Calculated properties

r²SCAN with a full core hole gives an O atom (neighbours Ga at 1.88 Å (which has 4 O), In at 2.12 Å (5 O), In at 2.18 Å (5 O); 2.89 Å from the defect) at an O vacancy (charge +2; the missing O was bonded to 3 In; nearest metals In at 2.3 Å, In at 2.4 Å, In at 3.0 Å, Ga at 3.5 Å and In at 3.6 Å) in underdense amorphous InGaZnO4 of density 5.53 g/cm³ (remark: such values missed their lab check; a learned potential made the glass; includes a lasting rearrangement of the glass) an O K-edge XANES onset shift (same atom, with defect minus without) of -0.33 eV and a centre-of-gravity shift of the O K-edge absorption spectrum with respect to the same atom in the defect-free cell of -0.04 eV. r²SCAN with half a core hole predicts that an O atom (neighbours Ga at 1.84 Å (which has 4 O), Zn at 1.92 Å (4 O), In at 2.17 Å (6 O), In at 2.59 Å (5 O); 2.63 Å from the defect) at an O vacancy (charge 0; the missing O was bonded to 2 In and 1 Ga; nearest metals In at 1.6 Å, In at 1.8 Å, In at 2.7 Å, Ga at 2.8 Å and Ga at 3.4 Å) in amorphous In-Ga-Zn oxide (In:Ga:Zn = 2:1:1) (remark: such values missed their lab check; a learned potential made the glass) has an O K-edge XANES onset shift (same atom, with defect minus without) of -0.19 eV and a centre-of-gravity shift of the O K-edge absorption spectrum with respect to the same atom in the defect-free cell of -0.32 eV. r²SCAN with a full core hole predicts that an O atom (of a hydroxyl; neighbours Ga at 1.89 Å (which has 4 O), Zn at 2.10 Å (4 O); H at 0.970 Å; 0.97 Å from the defect) at interstitial H (charge +1; as a hydroxyl; nearest metals Ga at 2.3 Å, Zn at 2.4 Å, Ga at 3.3 Å, Zn at 3.3 Å and Zn at 3.4 Å) in amorphous In-Ga-Zn-O (In:Ga:Zn = 1:3:2) (remark: such values missed their lab check; a learned potential made the glass) has an O K-edge XANES onset shift (same atom, with defect minus without) of 1.63 eV and a centre-of-gravity shift of the O K-edge absorption spectrum with respect to the same atom in the defect-free cell of 0.63 eV. r²SCAN with a full core hole gives an O atom (of a hydroxyl; neighbours Zn at 2.03 Å (which has 4 O), Zn at 2.05 Å (5 O), In at 2.26 Å (5 O); H at 0.979 Å; 0.98 Å from the defect) at interstitial H (charge +1; as a hydroxyl; nearest metals Zn at 2.3 Å, Zn at 2.4 Å, Zn at 2.4 Å, In at 2.5 Å and Ga at 3.0 Å) in amorphous In-Ga-Zn-O (In:Ga:Zn = 4:2:3) (remark: such values missed their lab check; a learned potential made the glass) an O K-edge XANES onset shift (same atom, with defect minus without) of 2.18 eV and a centre-of-gravity shift of the O K-edge absorption spectrum with respect to the same atom in the defect-free cell of 0.76 eV. LAK with a full core hole on r²SCAN geometries gives an O atom (neighbours Ga at 1.80 Å (which has 4 O), Ga at 2.06 Å (6 O), In at 2.11 Å (5 O); 3.51 Å from the defect) at an O vacancy (charge 0; the missing O was bonded to 1 In, 1 Ga and 2 Zn; nearest metals Zn at 1.6 Å, Zn at 1.7 Å, In at 2.1 Å, Ga at 2.9 Å and Ga at 3.7 Å) in amorphous In-Ga-Zn oxide (In:Ga:Zn = 1:1:2) (remark: such values missed their lab check; a learned potential made the glass; includes a lasting rearrangement of the glass) an O K-edge XANES onset shift (same atom, with defect minus without) of -0.36 eV and a centre-of-gravity shift of the O K-edge absorption spectrum with respect to the same atom in the defect-free cell of -0.25 eV.